monoclinic Ge5SnN8 (Pm) ((100) biaxial strain, ε = +0.5%) was studied in r2SCAN, where its strain energy per atom equals 0.638 meV per atom and its average of the two in-plane principal stresses (tension taken as positive) equals 1.558 GPa.
A two-dimensional structure of HfZrSe3Te (-0.5% equibiaxial in-plane strain) was studied in PET-OMAD-S (machine-learned potential), where its strain energy per atom equals 0.390 meV per atom and its average in-plane stress σ_2D (+ tensile, − compressive) equals -0.312 N/m.
rhombohedral TaW2N3 (R32) ((0001) biaxial strain, ε = +2%) was studied in MACE-MPA-0 (machine-learned potential), where its strain energy per atom equals 19.16 meV per atom and its average of the two in-plane principal stresses (tension taken as positive) equals 13.67 GPa.
Within PET-OMAD-S+D3(BJ) (machine-learned potential), Ba2HfZrO6 (Fm-3m) (+3% uniaxial strain along [110]) is found to have a strain energy per atom of 9.205 meV per atom and an axial stress under uniaxial loading (tensile positive) of 6.881 GPa.
NiAs-type MnSe ((0001) biaxial strain, ε = +2%) was studied in SevenNet-l3i5 (machine-learned potential), where its strain energy per atom equals 5.610 meV per atom and its average of the two in-plane principal stresses (tension taken as positive) equals 2.335 GPa.
orthorhombic MnFeCoNi5 (Pmm2) ((001) biaxial strain, ε = +2.4%) was studied in PET-OMat-S (machine-learned potential), where its strain energy per atom equals 7.212 meV per atom and its average of the two in-plane principal stresses (tension taken as positive) equals 4.146 GPa.
Within PBE+D3(BJ), trigonal Ga4SeS3 (P3m1) (under uniaxial strain of +2.4% in the [1-100] direction) is found to have a strain energy per atom of 3.556 meV per atom and an axial stress under uniaxial loading (tensile positive) of 2.227 GPa.
cubic Ba2TiSnO6 (Fm-3m) ((001) biaxial strain, ε = -0.8%) was studied in rigid-ion Morse (force field), where its strain energy per atom equals 1.331 meV per atom and its average of the two in-plane principal stresses (tension taken as positive) equals -2.025 GPa.
Within MACE-MPA-0 (machine-learned potential), tetragonal KLaSn2O6 (I-42m) ((001) biaxial strain, ε = -1.5%) is found to have a strain energy per atom of 4.850 meV per atom and an average of the two in-plane principal stresses (tension taken as positive) of -3.903 GPa.
Within PET-OMAD-S (machine-learned potential), monoclinic Zn4Se3Te (Cm) (under uniaxial strain of +2% in the [010] direction) is found to have a strain energy per atom of 2.179 meV per atom and an axial stress under uniaxial loading (tensile positive) of 1.440 GPa.
YSc2N3 (C2/m) (+1% biaxial strain in the (001) plane) was studied in MACE-MPA-0+D3(BJ) (machine-learned potential), where its strain energy per atom equals 3.321 meV per atom and its average of the two in-plane principal stresses (tension taken as positive) equals 4.262 GPa.
Within r2SCAN, monoclinic HfZr2TiO8 (Cm) (+1.5% biaxial strain parallel to (010), zero out-of-plane strain) is found to have a strain energy per atom of 7.525 meV per atom and an average of the two in-plane principal stresses (tension taken as positive) of 6.115 GPa.
trigonal Al2AsSb (P3m1) (under uniaxial strain of +2% in the [1-100] direction) was studied in r2SCAN, where its strain energy per atom equals 3.163 meV per atom and its axial stress under uniaxial loading (tensile positive) equals 1.956 GPa.
A two-dimensional structure of GeSSe (-0.8% equibiaxial in-plane strain) was studied in PBE, where its strain energy per atom equals 1.533 meV per atom and its average in-plane stress σ_2D (+ tensile, − compressive) equals -0.850 N/m.
Within CHGNet 0.3.0 (machine-learned potential), trigonal GeSi3 (P3m1) ((0001) biaxial strain, ε = -3%) is found to have a strain energy per atom of 14.84 meV per atom and an average of the two in-plane principal stresses (tension taken as positive) of -3.456 GPa.
PbSrTi2O6 (P4mm) (-3% uniaxial strain along [110]) was studied in PET-OMAD-S+D3(BJ) (machine-learned potential) (remark: doubtful: it relaxed to a cell whose proportions differ from the given one's by over 8%), where its strain energy per atom equals 8.739 meV per atom and its axial stress under uniaxial loading (tensile positive) equals -8.024 GPa.
monoclinic GeSi2N4 (Cc) ((010) biaxial strain, ε = -1%) was studied in PET-OMAD-S (machine-learned potential), where its strain energy per atom equals 3.222 meV per atom and its average of the two in-plane principal stresses (tension taken as positive) equals -5.054 GPa.
InGaSb2 (P3m1) (+2% uniaxial strain along [1-100], other dimensions held) was studied in PET-MAD-S 1.6+D3(BJ) (machine-learned potential), where its strain energy per atom equals 3.087 meV per atom and its axial stress under uniaxial loading (tensile positive) equals 1.566 GPa.
Within LDA, 10H-ZnS (under uniaxial strain of +1.5% in the [0001] direction) is found to have a strain energy per atom of 1.637 meV per atom and an axial stress under uniaxial loading (tensile positive) of 1.850 GPa.
hexagonal AlBNP (P-6m2) ((0001) biaxial strain, ε = +0.75%) was studied in PBE+D3(BJ), where its strain energy per atom equals 2.830 meV per atom and its average of the two in-plane principal stresses (tension taken as positive) equals 4.332 GPa.
Within PET-OMat-S (machine-learned potential), cubic Ba2ZrTiO6 (Fm-3m) ((001) biaxial strain, ε = +2%) is found to have a strain energy per atom of 10.20 meV per atom and an average of the two in-plane principal stresses (tension taken as positive) of 5.565 GPa.
alpha-quartz SiO2 (P3221) (+0.75% biaxial strain in the (11-20) plane) was studied in PET-MAD-S 1.6 (machine-learned potential), where its strain energy per atom equals 0.466 meV per atom and its average of the two in-plane principal stresses (tension taken as positive) equals 0.798 GPa.
rhombohedral Na2Hf3Cl8 (R3m) ((11-20) biaxial strain, ε = +4.5%) was studied in MACE-MPA-0 (machine-learned potential), where its strain energy per atom equals 15.00 meV per atom and its average of the two in-plane principal stresses (tension taken as positive) equals 1.996 GPa.
Within r2SCAN, monoclinic Pb2SeTe (Pm) (+3% biaxial strain parallel to (010), zero out-of-plane strain) (remark: doubtful) is found to have a strain energy per atom of 12.64 meV per atom.